First-principles data

a mean-field microkinetic model on optB88-vdW//rev-vdW-DF2 (worse than guessing on published processes) run on thermal ALD of Ru on Ru(0001) from Ru(PhEt)(chd), then O2, then CH3OH, doses: 10 Pa for 2 s then 100 Pa for 10 s then 100 Pa for 10 s, with 5 s purges, PhEt: ethylbenzene, chd: 1,3-cyclohexadiene (remark: this model missed its lab check; the model has no sink for the precursor's carbon, so any that stays limits growth; no growth of Ru, with solid RuO2 favoured; that may be false, as this functional puts deposition too far uphill) finished: net growth per cycle (GPC) of Ru at 100 °C = 0.00 atoms/nm²
a mean-field microkinetic model on r²SCAN+rVV10//rev-vdW-DF2 (worse than guessing on published processes) run on thermal ALD of RuSi on Ru/Si-terminated CsCl-type RuSi(110) from Ru(tmm)(CO)3, then SiH2Cl2, doses: 10 Pa for 2 s then 100 Pa for 10 s, with 5 s purges, tmm: trimethylenemethane (remark: this model missed its lab check; the model has no sink for the precursor's carbon, so any that stays limits growth; some by-products' volatility is assumed; self-limited growth, off the film's composition) finished: net growth per cycle (GPC) of Ru at 400 °C = 0.24 atoms/nm², net growth per cycle (GPC) of Si at 400 °C = 0.36 atoms/nm²